{"formula": "scandium trialuminide (Al3Sc)", "sg": "No. 221", "case": "substitutional Ni impurity at the Al site (NiAl)", "xc": "DFT-r2SCAN", "remark": "not checked against measurements", "defect formation energy relative to the lowest-energy Ni site at the Al-rich limit where a native defect becomes spontaneous [eV]": 0.31, "defect formation energy relative to the lowest-energy Ni site at the Sc-rich limit where a native defect becomes spontaneous [eV]": 0.00, "formation energy relative to the most stable Ni site, at the midpoint of the chemical potential range [eV]": 0.00}